When AsGaInP (Cm) is calculated with DFT (PBEsol), the minimum first-shell distance around P is 2.357 angstrom and the maximum first-shell bond length around phosphorus is 2.555 angstrom.
When GaAl3P2As2 (Pm) is calculated with DFT (PBEsol), the minimum first-shell distance around P is 2.368 angstrom and the maximum first-shell bond length around phosphorus is 2.396 angstrom.
When CaMn2PAs (P3m1) (at 4 GPa) is calculated with DFT (PBE) (remark: doubtful), the minimum first-shell distance around P is 2.277 angstrom and the maximum first-shell bond length around phosphorus is 2.415 angstrom.
We ran DFT (PBEsol) on yavapaiite-type BaGeO8P2 and found that its minimum first-shell distance around P is 1.522 angstrom and its maximum first-shell bond length around phosphorus is 1.566 angstrom.